Computed values

According to r2SCAN meta-GGA, a neutral B vacancy in beta-YbBO3 (40 atoms per supercell, pure elements as reference) has an E_f of 11.02 eV.

According to optB88-vdW, Zr6Si2O15F [P1, no. 1] (intermediate defect pair) (remark: doubtful: it includes the strain energy of another functional's geometry) has an energy of the pair relative to the two isolated defects of 0.032 eV.

According to AM05, CuAl3 [P-3m1, no. 164] has an average DOS within approximately ±0.4 eV of the Fermi level of 0.362 states/eV per atom.

At the DFT-LDA level, a sheet of MgSnSi2O6 [R3] (2 layers) (remark: doubtful) shows a valence band maximum below the vacuum level of 3.96 eV.

According to r2SCAN meta-GGA, Au substituting for Cu in TiCuAl [I4mm] (1 in 9) has an average DOS within approximately ±0.4 eV of the Fermi level of 0.644 states/eV per atom.

According to GFN1-xTB (tight binding), Al5GaNP3As2 [Pm, no. 6] has a bulk elastic modulus of 69 GPa.

According to r2SCAN+D3(BJ)-ATM, the BaAuO2 (110) surface [C2/m, no. 12] (20.6 Å slab) (remark: doubtful: it includes the strain energy of another functional's geometry) has an E_surf of 1.28 J m-2.

At the r2SCAN+rVV10 level, a Fe atom occupying a Ru lattice site in RuCuO4 [Pnc2, no. 30] (sublattice concentration 1/4) (remark: doubtful: it includes the strain energy of another functional's geometry) shows a substitutional energy of -0.50 eV.

According to HSE06 hybrid DFT, a (110) film of MgPd2Cu (about 11 Å thick) has a workfunction of 4.13 eV.

At the r2SCAN meta-GGA level, the Ti2NiAl3 (10-10) surface [P6_3/mmc, no. 194] (13.2 Å slab) shows a net magnetic moment μ of 0.43 μ_B/atom.

At the PBEsol+DMFT level, Fe2CoB2 [P4/mbm] shows a largest lasting magnetic moment of any d shell in the paramagnetic regime of 0.882 μB, an instantaneous d-shell moment (maximum over sites) of 1.896 μB and a m*/m_band of 2.306.

At the SevenNet-0 (machine-learned potential) level, YPdAs [P63mc] shows a lowest zone-center optical phonon frequency (negative if imaginary) of 59.82 cm^-1.

According to HISS, the K2MnCl4Br2 (101) surface [I4/mmm, no. 139] (11.3 Å slab) has a largest single-site spin moment (m_max) of 3.473 μB.

According to DFT (PBEsol), Hf3TiAs4 [P3m1, no. 156] has a lattice parameter a of 3.717 Å, a length of lattice vector c of 12.48 Å, a crystal density of 9.820 g/cm3, a mean nearest-neighbour distance of 2.614 Å and a smallest interatomic separation of 2.513 Å.

At the r2SCAN meta-GGA level, W substituting for V (site 1 of 3) in TiTa2V3C3 [P3m1] (1 in 12) shows a lattice parameter a of 2.996 Å, a length of lattice vector c of 14.19 Å, an average of the 3 shortest interatomic distances from the doping site of 2.097 Å and a ΔV_atom/V_atom of 0.538 %.

At the PET-OMat-S (machine-learned potential) level, a neutral W vacancy (site 1 of 2) in W2Ru3Ir3 [Pm, no. 6] (32 atoms per supercell, pure elements as reference) shows an E_f of 3.83 eV.